Simulation summary

| crystal | space group | system | theory | remark | result |
|---|---|---|---|---|---|
| Mn2Te3 | R-3c, no. 167 | +1.6% (0001) biaxial strain | PBEsol | doubtful | cell parameter along the c axis 17.02 angstrom; d_max from Te to its first coordination shell 2.662 angstrom; (0001) out-of-plane strain -1.057 % |
| IrCeAs | P6_3/mmc, no. 194 | using the CeNiAs cell parameters | HSE03 | - | calculated energy gap 0.00 eV |
| TaFePb2O6 | Fm-3m, no. 225 | +3% uniaxial strain parallel to [111] | SevenNet-l3i5 (machine-learned potential) | not the ground state | cell volume per atom 13.3 Å^3/atom |
| BaInH3 | Pm-3m, no. 221 | - | SevenNet-0 (machine-learned potential) | - | bulk modulus K 32 GPa |
| ordered Cd0.5Hg0.5Se0.5Te0.5 | P3m1, no. 156 | -1% uniaxial strain parallel to [0001] | Stillinger-Weber (force field) | - | cell volume per atom 30.5 Å^3/atom |
| ordered Nb0.5Ta0.5Se0.5Te1.5 | P3m1, no. 156 | - | r2SCAN | doubtful: it includes the strain energy of another functional's geometry | formation enthalpy -0.56 eV atom⁻¹ |
| cubic CsO4Cl | - | - | HSE06 | - | calculated Eg (direct) 7.095 eV |
| ordered Mg0.75Zn0.25O | Pm-3m, no. 221 | +3.6% [001]/[110] shear strain | PET-OMAD-S (machine-learned potential) | without LO-TO splitting | highest phonon wavenumber at q = 0 (without LO–TO splitting) 526 cm⁻¹ |